[r²SCAN+rVV10] polar orthorhombic (Pca21) Hf0.5Zr0.5O2 with Y on 12.5% of the cation sites and compensating vacancies on 3.12% of the O sites, stress-free, one quasi-random Hf14Zr14Y4O62 cell, single domain, axis 1 the long one and 3 along the polarization as counted from fluorite (remark: not checked against measurements): elastic constant C11 = 337 GPa, elastic constant C22 = 382 GPa, elastic constant C33 = 386 GPa, elastic constant C23 = 133 GPa, elastic constant C13 = 117 GPa, elastic constant C12 = 147 GPa
[B2GP-PLYP-D3(BJ)//ωB97X-D3(BJ)] gaseous Mo(CO)2(N2), name: dicarbonyl(dinitrogen)molybdenum (remark: not checked against measurements; a ground state's spin is unsure): adiabatic ionization energy = 7.78 eV
[LAK on r²SCAN geometries] amorphous In-Ga-Zn oxide (In:Ga:Zn = 2:1:1), Ga atom (bonded to 5 O; to 4 O without the defect; 2.39 Å from the defect) at interstitial H (charge -1; as a hydroxyl; nearest metals Ga at 2.4 Å, Zn at 2.6 Å, Ga at 2.6 Å, Ga at 2.6 Å and In at 2.9 Å) (remark: such values missed their lab check; a learned potential made the glass; the structure isn't a minimum in HSE06; metals trap two of the electrons, and in HSE06 such forms are almost never as stable as charge +1; includes a lasting rearrangement of the glass): quadrupole coupling C_Q of ⁷¹Ga = 22.4 MHz
[DFT-r2SCAN] wurtzite Al0.67Sc0.33N with Y on 8.33% of the cation sites, (0001) film at -3% biaxial strain, one quasi-random Al28Sc16Y4N48 cell (remark: not checked against measurements): lattice constant a = 3.229 Å, lattice constant c = 5.220 Å
[rev-vdW-DF2] Ni(cyclo[CCHCHCHCH])Cp adsorbed on Ni-terminated δ-Ni2Si(100) (axes b < a < c) (remark: this method missed its lab check): formation energy (against Ni(s), CH4(g) and H2(g)) = 9.09 eV
[harmonic transition-state theory on r²SCAN+rVV10//rev-vdW-DF2] the reaction Al(N(CH3)2)(acac)* → Al(N(CH3)2)* + acac* on Al/Co-terminated CoAl(110), acac: acetylacetonate (remark: the same calculation in rev-vdW-DF2 missed its lab check on barriers; DFT didn't follow the whole path; the slab's lower magnetic state isn't used): log10 of the forward rate constant in s⁻¹ (200 °C) = 3.5, log10 of the forward rate constant in s⁻¹ (300 °C) = 5.0, log10 of the forward rate constant in s⁻¹ (400 °C) = 6.1, log10 of the backward rate constant in s⁻¹ (300 °C, per site at unit coverages) = 8.5
[r²SCAN+rVV10//rev-vdW-DF2] splitting of chemisorbed CH2CN into adsorbed CHCN and a hydrogen adatom on Si-terminated CoSi2(111) (remark: not checked against measurements): reaction energy (each species adsorbed separately) = 0.08 eV
[r²SCAN+rVV10] Si-terminated Ge(001)-(2×1), clean apart from the reaction site, with Si as the top atomic layer, reaction Cl* + H* → HCl(g) (recombinative desorption) at neighbouring atoms of two dimers in one row (Si-Cl and Si-H), slab model with a 2.56 nm² lateral cell (remark: a state with two lone dangling bonds may have a lower, spin-polarized form): zero-point correction to the reaction energy (to the separated products) = -0.08 eV
[scalar-relativistic CCSD(T)] an isolated pair of neutral O and Ir atoms, lowest electronic state found, relative to the separate atoms (remark: not checked against measurements): interaction energy (0.5 Å apart) = 915.8 eV, interaction energy (0.6 Å apart) = 496.5 eV, interaction energy (0.7 Å apart) = 271.6 eV
[LAK with a full core hole on r²SCAN geometries] glassy In2O3, O atom (neighbours In at 2.05 Å (which has 6 O), In at 2.07 Å (5 O), In at 2.11 Å (6 O)), defect-free, melt-quenched sample 1, broadened by 1 eV, energy scale aligned to the experimental peak of ZnO (remark: such values missed their lab check; a learned potential made the glass): onset of the O K-edge absorption (where the cross-section reaches 0.25 Mb) = 531.47 eV, centroid of the O K-edge absorption (over 528 to 548 eV) = 538.14 eV, peak energy of the O K-edge absorption (1st of 3 peaks) = 533.4 eV, peak energy of the O K-edge absorption (2nd of 3 peaks) = 538.0 eV, peak energy of the O K-edge absorption (3rd of 3 peaks) = 546.3 eV
[transition-state theory on ωB97M-V//r²SCAN+rVV10] hydroxylated anatase TiO2(001) surface with a terminal OH density of 4.7 nm⁻², reaction O-H* + O-Ti(OiPr)3* → (O)2Ti(OiPr)2* + iPrOH (later ligand exchange; following O-H* + Ti(OiPr)4 → O-Ti(OiPr)3* + iPrOH; the grafted Ti is bonded to one O and one OH of the surface), slab model with a 1.28 nm² lateral cell (remark: r2SCAN+rVV10 missed its lab check on barriers; the products lie above the transition state): log10 of the rate constant of crossing the barrier in s⁻¹ (100 °C) = 11.2, log10 of the rate constant of crossing the barrier in s⁻¹ (200 °C) = 11.6, log10 of the rate constant of crossing the barrier in s⁻¹ (300 °C) = 11.8, log10 of the rate constant of crossing the barrier in s⁻¹ (400 °C) = 12.0
[r²SCAN+rVV10 on rescaled r²SCAN geometries] RuTi in Pm-3m, H trapped at a vacancy of Ru (remark: not checked against measurements): log10 of the vacancies per host atom needed to trap half of the H (100 °C) = -14.1, log10 of the vacancies per host atom needed to trap half of the H (400 °C) = -7.8, log10 of the vacancies per host atom needed to trap half of the H (800 °C) = -4.9